Calculations on the cesium indium chloride Cs2InCl5 (P4/mmm, no. 123) with vdW-DF2 yield a mean electron effective mass of 0.58 m_e.
With rev-vdW-DF2, we obtain for α-N (Pa-3, no. 205) (ε_[110] = -3.6%, uniaxial) a mean electron effective mass of 1.70 m_e.
With LDA, we obtain for InAl3As2P2 (P3m1) (-1.5% uniaxial strain along [11-20]) a mean electron effective mass of 0.36 m_e.
With WC, we obtain for InTaP2O8 (C2/m, no. 12) (remark: doubtful) a mean electron effective mass of 1.15 m_e.
With GGA-PBEsol, we obtain for Ge4SnO5 (I4) a mean electron effective mass of 0.83 m_e.
With GGA-PBEsol, we obtain for the zinc tin hafnium oxide Zn2SnHfO6 (R3, no. 146) a mean electron effective mass of 0.29 m_e.
Calculations on B2GaAl2N5 (I-4m2) with v2-sregTM yield a mean electron effective mass of 0.42 m_e.
Calculations on CAl4Br6O (R3m, no. 160) with rVV10 yield a mean electron effective mass of 0.90 m_e.
With GGA-PBEsol, we obtain for the magnesium cadmium beryllium sulfide Mg4CdBeS6 (P2/m, no. 10) (remark: doubtful) a mean electron effective mass of 0.33 m_e.
With SCAN+rVV10, we obtain for CsNa2AsSe4 (I-42m) a mean electron effective mass of 0.70 m_e.
With rev-vdW-DF2, we obtain for Sb8Se5STe6 (Cm) (+3% uniaxial strain along [100]) a mean electron effective mass of 0.15 m_e.
With optPBE-vdW, we obtain for MgLa2Te4 (R-3m) a mean electron effective mass of 0.62 m_e.
Calculations on the magnesium cadmium telluride MgCd2Te3 (Cc, no. 9) (uniaxial ε_[010] = +1%, ε_⊥ = 0) with EV93 yield a mean electron effective mass of 0.15 m_e.
With LDA, we obtain for SbS2 (C2/m) (-3% biaxial strain in the (001) plane) a mean electron effective mass of 0.31 m_e.
With r²SCAN, we obtain for 6H-SiC (+0.75% [1-100]/[11-20] shear strain) (remark: doubtful: the k-points may have missed a band edge, or a crossing of bands) a mean electron effective mass of 0.58 m_e. When unstrained SiC (6H, P63mc) is measured, the electron mass is 0.69 m_e.
Calculations on C6H16B2Cl4N2 (P-1, no. 2) ((001) in-plane biaxial strain of +4.5%) with r2SCAN+D3(BJ) yield a mean electron effective mass of 1.13 m_e.
With GGA-PBEsol, we obtain for a sheet of MgI2 a mean electron effective mass of 0.38 m_e.
With TASK, we obtain for CsHgN3O6 (R3, no. 146) ((0001) in-plane biaxial strain of -4.5%, no out-of-plane cell relaxation) a mean electron effective mass of 0.49 m_e.
With AM05+SOC, we obtain for Cs4Pb2Cl4IBr3 (Amm2, no. 38) a mean electron effective mass of 0.31 m_e.
With TM, we obtain for the lithium ruthenium oxide Li5RuO4 (C2/m, no. 12) a mean electron effective mass of 1.82 m_e.
Calculations on C10H8N6 (P21, no. 4) (pressure: 1 GPa) with LAK (remark: doubtful) yield a mean electron effective mass of 4.00 m_e.
With GGA-PBEsol, we obtain for the bismuth indium iron oxide BiIn2FeO6 (R3, no. 146) (remark: not the ground state; doubtful) a mean electron effective mass of 2.15 m_e.
With GGA-PBEsol, we obtain for LaAlB2O6 (R-3, no. 148) (remark: doubtful) a mean electron effective mass of 2.95 m_e.
With GGA-PBEsol, we obtain for AgC2N3 (Pnma, no. 62) (remark: doubtful) a mean electron effective mass of 0.68 m_e.
Calculations on the cadmium zinc telluride CdZnTe2 (Pna21, no. 33) (ε_[001] = -2.4%, uniaxial) with mBJ yield a mean electron effective mass of 0.15 m_e.
Calculations on the cadmium bromide CdBr3 (C2, no. 5) with GGA-PBEsol yield a mean electron effective mass of 0.79 m_e.
Calculations on SO3 (Ama2) with LDA (remark: doubtful) yield a mean electron effective mass of 0.88 m_e.
Calculations on C2H9N11O8 (C2/c, no. 15) with HSE06+D3(BJ) yield a mean electron effective mass of 4.88 m_e.
With r2SCAN+D3(BJ), we obtain for GeH3Cl (Cmc21) (+2% biaxial strain in the (001) plane) a mean electron effective mass of 0.58 m_e.
Calculations on C2BrNO (P-1, no. 2) (lattice parameters set to C2ClNO values) with vdW-DF-C09 yield a mean electron effective mass of 2.02 m_e.
Calculations on C28H30O2S2 (P-1) with LDA yield a mean electron effective mass of 2.38 m_e.
Calculations on the yttrium copper sulfide YCuS2 (P3m1, no. 156) with mBJ yield a mean electron effective mass of 0.90 m_e.